DFT results

the aqueous equilibrium [Sb(C3H2O4)(OH)(H2O)2] ⇌ [Sb(C3H2O4)(OH)2(H2O)]⁻ + H⁺, ligand, in any protonation state: malonate
functional: PBE0-D3(BJ)/SMD//B3LYP-D4 with 12 explicit outer waters
remark: the same calculation in ωB97M-V/SMD missed its lab check; the method's mean absolute error on like measurements is 2.2 log units
acid ionization constant (pK_a) at 25 °C: 5.6

amorphous Ga-Zn-O with Ga:Zn = 2:1, O atom (neighbours Ga at 1.87 Å (which has 3 O), Ga at 1.87 Å (4 O), Ga at 1.93 Å (4 O); 3.18 Å from the defect) at an O vacancy (charge +1; the missing O was bonded to 2 Ga and 1 Zn; nearest metals Zn at 1.9 Å, Ga at 1.9 Å, Ga at 2.5 Å, Ga at 3.1 Å and Ga at 3.2 Å)
functional: HSE06 on r²SCAN geometries
remark: not checked against measurements; a learned potential made the glass; this form is never the stable one in HSE06
oxygen-17 isotropic hyperfine coupling (HFC): -70.4 MHz
¹⁷O hyperfine coupling A_xx (smallest-magnitude principal value): -60.1 MHz
oxygen-17 principal hyperfine parameter A of intermediate magnitude: -61.0 MHz
largest-magnitude ¹⁷O A-tensor principal component: -90.1 MHz

AuCu3-type Sn3Y
functional: DFT (PBEsol)
remark: not checked against measurements
total Fermi surface area, summed over both spins: 33.7 Å⁻²
Fermi velocity averaged over the Fermi surface: 10.4 ×10⁵ m/s
Fermi-level DOS per atom: 0.558 states/(eV atom)

Cu(100) with 3.9 I per nm² on its terrace, etch step *CuI + *I → CuI2(g) (the Cu is an adatom, and takes I from the terrace), 1.01 nm² cell
functional: r²SCAN+rVV10
atomic charge of the reacting I atom at the transition state from Bader analysis: -0.35 e